Calculated properties

We ran r2SCAN+rVV10 on hexagonal gallium nitride (11-20) with a hexagonal Hf5Si3(10-10) overlayer and found that its shortest distance across is 2.09 Å and its interface dipole is -0.68 eV.
We ran r2SCAN with HSE06 band edges on the gallium antimonide (001)/hafnium interface (remark: this method failed a lab check: a barrier's change between two contacts on one III–V crystal; this method failed a lab check: a barrier's change between two nitrides or other such compounds on Si or Ge) and found that its electron barrier is 0.31 eV and its hole barrier is 0.23 eV.
We ran r2SCAN+rVV10 with HSE06 band edges on an orthorhombic barium magnesium fluoride (010)/tetragonal calcium chromate (101) heterostructure and found that its valence offset (film less substrate) is -2.06 eV and its conduction offset (film less substrate) is 3.84 eV.
When the interface of Zn0.1875Mg0.8125Se with ZnSe0.6875Te0.3125, pseudomorphic on InP(001) is calculated with HSE06+SOC, the electron barrier from the first layer into the second is -0.259 eV, the hole barrier from the first layer into the second is -1.174 eV, the calculated first layer's gap is 3.220 eV and the calculated second layer's gap is 1.786 eV.
When amorphous alumina covered by largely disordered Pb3Ir, with 2 interfacial O atoms per nm² is calculated with r2SCAN with HSE06 band edges (remark: a learned potential made the glass; doubtful), the hole barrier is 3.92 eV.
When hexagonal silicon nitride (10-10) with an orthorhombic Ru5Si3(110) overlayer is calculated with r2SCAN+rVV10 (remark: this method failed a lab check: work of separation), the work of separation is 2.73 J/m².
When the gallium nitride (10-10)/CuAl interface is calculated with r2SCAN, the interface energy is -0.53 J/m².
When the interface of ZnS0.1875Te0.8125 with indium phosphide, pseudomorphic on InP(110) is calculated with HSE06+SOC (remark: this method failed a lab check: barrier for electrons), the electron barrier from the first layer into the second is -0.793 eV.
We ran r2SCAN+rVV10 with HSE06 band edges on monoclinic yttrium orthosilicate (10-1) covered by orthorhombic BaAg2(011) (remark: this method failed a lab check: a barrier's change between two metals on one substrate) and found that its electron barrier is 1.67 eV and its hole barrier is 4.89 eV.
We ran r2SCAN with HSE06 band edges on the silicon(111)/CoIn2 interface (remark: this method failed its lab check) and found that its electron barrier is 0.48 eV and its hole barrier is 0.64 eV.
We ran r2SCAN with HSE06 band edges on the gallium arsenide (110)/PdCu3 interface (remark: this method failed its lab check) and found that its electron barrier is 0.67 eV and its hole barrier is 0.56 eV.
When a bilayer with gallium selenide on top of tin diselenide is calculated with HSE06 with r2SCAN's spin-orbit shift, the calculated lower sheet's gap is 1.452 eV and the calculated upper sheet's gap is 2.983 eV.
We ran r2SCAN+rVV10 on orthorhombic zirconia(100) with a cubic tin telluride (100) overlayer and found that its work of separation is 0.39 J/m², its shortest distance across is 2.41 Å and its interface dipole is -0.18 eV.
When rhombohedral yttrium oxyfluoride (0001) with a cubic lithium selenide (111) overlayer is calculated with r2SCAN+rVV10, the work of separation is 0.32 J/m², the shortest distance across is 2.05 Å and the interface dipole is 0.53 eV.
When P63/mmc V2AlC(0001) on P63/mmc WSe2(0001) is calculated with r2SCAN+rVV10 with HSE06 band edges (remark: this method failed a lab check: a barrier's change between two metals on one substrate), the electron barrier is 0.50 eV and the hole barrier is 0.91 eV.
When a rhombohedral germanium telluride (11-20)/rhombohedral lanthanum aluminate (11-20) heterostructure is calculated with r2SCAN+rVV10 with HSE06 band edges, the valence offset (film less substrate) is 3.47 eV and the conduction offset (film less substrate) is -1.07 eV.
We ran r2SCAN with HSE06 band edges on the silicon(001)/yttrium arsenide interface (remark: this method failed its lab check) and found that its electron barrier is 0.22 eV and its hole barrier is 0.90 eV.
We ran r2SCAN with HSE06 band edges on the aluminum nitride (0001)/PdSn4 interface (remark: this method failed its lab check) and found that its electron barrier is 2.25 eV and its hole barrier is 3.35 eV.
We ran r2SCAN+rVV10 on iridium(001) bonded to carbon(001) (diamond type) and found that its spacing is 1.85 Å.
When monoclinic lanthanum disilicate (001) covered by hexagonal Mo2GaC(0001) is calculated with r2SCAN+rVV10 with HSE06 band edges (remark: this method failed a lab check: a barrier's change between two metals on one substrate), the electron barrier is 2.87 eV and the hole barrier is 4.08 eV.
We ran r2SCAN+rVV10 on Fm-3m MgO(100) on Fm-3m Pt(100) (remark: this method missed its lab check) and found that its electronic permittivity of the film along the normal is 3.02.
We ran r2SCAN on S_Si at the Er3Si5(0001)/Si(111) interface (1.3×10¹⁴/cm²) (remark: a lone dopant may differ; an idealized interface; this method failed its lab check) and found that its electron barrier is 0.08 eV and its hole barrier is 0.70 eV.
We ran r2SCAN with HSE06 band edges on the aluminum nitride (0001)/holmium interface (remark: this method failed its lab check; 4f levels left out) and found that its electron barrier is 1.47 eV and its hole barrier is 4.14 eV.
When a bilayer with titanium nitride bromide on top of molybdenum disulfide is calculated with r2SCAN+rVV10, the binding energy is 13.58 meV/Å², the spacing is 3.431 Å and the interface dipole is -0.084 eV.
We ran r2SCAN+rVV10 on monoclinic Cu6Sn5(001) with a tetragonal molybdenum disilicide (101) overlayer and found that its work of separation is 2.30 J/m², its shortest distance across is 2.33 Å and its contact potential is 0.68 eV.
We ran r2SCAN+rVV10 with HSE06 band edges on hexagonal gadolinium indate (11-20) covered by trigonal dititanium oxide (01-11) (remark: this method failed a lab check: a barrier's change between two metals on one substrate; 4f levels left out) and found that its electron barrier is 0.08 eV and its hole barrier is 3.46 eV.
When cubic manganese selenide (100) with a cubic zinc selenide (100) overlayer is calculated with r2SCAN+rVV10, the work of separation is 0.86 J/m², the shortest distance across is 2.68 Å and the interface dipole is 0.30 eV.
When the interface of In0.375Al0.625As with AlAs0.4375Sb0.5625, pseudomorphic on InP(001) is calculated with HSE06+SOC, the electron barrier from the first layer into the second is 0.227 eV, the hole barrier from the first layer into the second is -0.358 eV, the calculated first layer's gap is 1.611 eV and the calculated second layer's gap is 1.480 eV.
We ran a dielectric-dependent hybrid+SOC on the interface of Sr0.5Pb0.5Sn0.5Ti0.5O3 with KTa0.5Sb0.5O3, pseudomorphic on Sr0.5Pb0.5Sn0.5Ti0.5O3(001) and found that its hole barrier from the first layer into the second is 1.191 eV, its calculated first layer's gap is 3.817 eV and its calculated second layer's gap is 4.962 eV.
We ran r2SCAN+rVV10 with HSE06 band edges on a trigonal lanthanum oxysulfide (0001)/trigonal palladium thiophosphate (0001) heterostructure and found that its valence offset (film less substrate) is 1.47 eV and its conduction offset (film less substrate) is 3.03 eV.
When cobalt aluminide (110) bonded to rhombohedral oxyfluoride-structured yttrium oxyfluoride (0001) is calculated with r2SCAN+rVV10 (remark: this method failed a lab check: a work of adhesion's change between two substrates), the work of separation is 0.43 J/m², the work of adhesion (at most twice the metal's surface energy) is 0.43 J/m² and the contact angle is 147 degrees.
We ran r2SCAN on the germanium(110)/RhGa interface and found that its interface energy is 0.63 J/m².